- HfZr3Cr2Mn6 [#160]: LDA (remark: doubtful: it includes the strain energy of another functional's geometry) heat of formation -0.19 eV/atom
- Ta4GaAlC2 [#187]: PET-OMAD-S (machine-learned potential) G_H 112.9 GPa, VRH Young's modulus 282.2 GPa, elastic stiffness constant C11 318.4 GPa, elastic stiffness constant C12 98.78 GPa, elastic stiffness constant C13 137.5 GPa, elastic stiffness constant C33 311.2 GPa